r2SCAN+rVV10 predicts that a shorted metal-ferroelectric-metal structure of Pca2_1 Hf0.5Zr0.5O2(001) with O-terminated IrO2(100) as top and bottom electrodes (8 cation planes thick, ordered alloy, rutile IrO2 strained to fit the film, abrupt single-domain model, polarization counted from cubic fluorite, with 1/2 O removed and 1/2 F added for each outermost cation at its top interface, polarized away from the top interface, at the interface that the polarization points toward) (remark: not checked against measurements; the film reconstructed here) has an areal density of contacts from the film's Zr to the electrode's Ir of 7.6 per nm², a shortest length of contacts from the film's Zr to the electrode's Ir of 2.93 Å and a mean length of contacts from the film's Zr to the electrode's Ir of 3.23 Å.